First-principles data

| Crystal | Symmetry | Theory | Calculated absorption onset energy minus bandgap [eV] | Photon energy at which the direct absorption coefficient reaches 10 μm⁻¹ [eV] | Linear absorption coefficient (direct transitions, 589 nm) [per μm] | Maximum theoretical PV efficiency for a 0.5-micrometer-thick absorber (direct absorption only) [%] |
|---|---|---|---|---|---|---|
| Cd3AsI2Cl | #6 | r2SCAN+rVV10 shifted to the HSE06 gap | 0.12 | 3.02 | 2.3 | 23.9 |